Q: What does r2SCAN+rVV10 give for rhombohedral GeSi6C7 (R3m, #160) (6 GPa)?
A: The electronic density of states near the Fermi level (within about 0.4 eV) is 0.193 states/eV per atom.

Q: What does LDA give for tetragonal Al2NiRu (P4mm, #99) (+1.5% [001] uniaxial strain)?
A: The electronic density of states near the Fermi level (within about 0.4 eV) is 0.453 states/eV per atom, the total energy per atom referenced to zero strain is 2.292 meV atom⁻¹ and the uniaxial tensile stress (negative in compression) is 3.843 GPa.

Q: What does LDA give for rhombohedral Pb3Ba (R-3m, #166) (shear strain of +0.75% between the [0001] and [11-20] directions)?
A: The electronic density of states near the Fermi level (within about 0.4 eV) is 0.512 states/eV per atom.

Q: What does LDA give for monoclinic CuCo7Ta4 (C2/m, #12) ((100) biaxial strain, ε = -1%)?
A: The electronic density of states near the Fermi level (within about 0.4 eV) is 1.346 states/eV per atom.

Q: What does GGA-PBEsol give for MnFe2PdB2 (Cmm2) (+2% biaxial strain in the (100) plane)?
A: The electronic density of states near the Fermi level (within about 0.4 eV) is 0.785 states/eV per atom, the degree of spin polarisation around EF is -2.79 %, the highest spin magnetic moment among all atomic sites is 2.102 μB and the mean in-plane stress σ∥ (positive = tensile) is 8.225 GPa.

Q: What does revPBE give for V3N5 (Cmcm)?
A: The electronic density of states near the Fermi level (within about 0.4 eV) is 0.127 states/eV per atom.

Task: estimate the GGA-PBEsol result for C14 ZrMn2 (P63/mmc) (+0.75% uniaxial strain along [11-20]).
Answer: electronic density of states near the Fermi level (within about 0.4 eV) 1.294 states/eV per atom, degree of spin polarisation around EF 12.35 %, highest spin magnetic moment among all atomic sites 0.843 μB, total energy per atom referenced to zero strain 0.260 meV atom⁻¹ and uniaxial tensile stress (negative in compression) 0.756 GPa

Task: estimate the LDA result for NbNBr (P-3m1).
Answer: electronic density of states near the Fermi level (within about 0.4 eV) 0.564 states/eV per atom